Compound  Symmetry  Theory  ħω_p (minimum over directions) [eV]  Intraband plasma frequency maximised over crystal directions [eV]  Square root of the Fermi-surface average of v_F² [10⁵ m/s]  ρ_0λ [10⁻¹⁶ Ω m²]  ρλ along the best axis [10⁻¹⁶ Ω m²]  ρλ along the worst axis [10⁻¹⁶ Ω m²]
tetragonal lanthanum palladium phosphide LaPd2P2  I4/mmm, no. 139  r2SCAN meta-GGA  4.08  4.70  6.56  17.9  15.6  19.3